Simulation summary

Calculations on Sc2Se2Te [#71] (+1.5% biaxial strain in the (100) plane) with TASK yield a computed VBM–CBM gap of 1.47 eV.